DFT results

Crystal, Space group, Case, Method, Volume per atom [Å^3/atom]
RuMo4Ni, P3m1, at 5 GPa, CHGNet 0.3.0 (machine-learned potential), 15
orthorhombic nickel trialuminide, #47, "biaxial ε∥ = -2.4%, (010) plane", PBEsol, 13